Computed values

Compound, System, Functional, Remark, QTAIM charge on the reacting Si atom at the transition state [e], QTAIM charge on the reacting H atom at the transition state [e], QTAIM charge on the reacting N atom at the transition state [e]
(101)-oriented alpha-cristobalite SiO2 with a silanol number of 4.9 OH/nm2 (all single silanols), "reaction O-SiH2I* + NH2 → O-SiHI* + NH3 (hydrogen abstraction by a radical; following O-H* + SiH2I2 → O-SiH2I* + HI; the grafted Si is bonded to one O of the surface), 1.63 nm² supercell", r²SCAN+rVV10, charges from the smooth valence density, 2.59, -0.45, -0.97